Computed values

Task: estimate the GW (G₀W₀@HSE06) result for Nb2BaNa2O7 (I4/mmm, No. 139).
Answer: computed smallest direct gap 3.754 eV

Task: estimate the DFT (PBEsol) result for Ir3CeB (Pm-3m, No. 221) (-2.4% biaxial strain in the (001) plane).
Answer: volume 14.6 Å³/atom

Q: What does SevenNet-0 (machine-learned potential) give for BaSrSn4 (P2/m)?
A: The K0 is 27 GPa.

Q: What does HISS give for Ni4FeCo3 (Cm, No. 8)?
A: The density of states within about 0.2 eV of the Fermi energy is 0.251 states/eV per atom, the spin polarization near the Fermi level is -25.73 % and the largest local magnetic moment (spin contribution) is 3.279 μB.